1. RuCrCN (P63mc, No. 186): r2SCAN volume 9.2 Å³/atom
2. GaAl3N4 (Pm): PBE+D4 harmonic average of the effective mass of holes over crystal directions 0.700 m0
3. Pb2SnNbO6 (P4/mmm, No. 123), at 9 gigapascals: revPBE theoretical band-gap energy 0.00 eV
4. Rb4Pd3Ni3S8 (C2): PBE (remark: doubtful) electron band mass 1.07 m0
5. Rb2K2Se3S3 (Cm, No. 8): PET-MAD-S 1.6 (machine-learned potential) lowest optical phonon frequency at Γ (imaginary shown as negative) 42.88 cm-1
6. Tl3BiSe3 (R3m, No. 160): r2SCAN theoretical band-gap energy 1.23 eV
7. TaW6Mo (R-3m, No. 166), [0001]–[1-100] shear strain: +4.5%: r2SCAN density of states within about 0.2 eV of the Fermi energy 0.362 states/eV per atom, energy difference ΔE with respect to the unstrained lattice 16.27 meV per atom, shearing stress 7.027 GPa
8. ScNbO4 (Pmn21, No. 31), uniaxially strained by -3% along [001]: PBEsol d_max from O to its first coordination shell 2.128 Å, average lateral strain 0.787 %